Computed values

We ran r2SCAN on substitutional N at the O site in amorphous InGaZnO4 (first shell of the O site before the defect is introduced: Ga at 1.83 Å, In at 2.11, 2.18 and 2.27 Å) (remark: a learned potential made the glass; not checked against measurements, and a related check on crystals missed; a single hole may be bound too weakly; one site in one model) and found that its effective correlation energy U is -0.25 eV.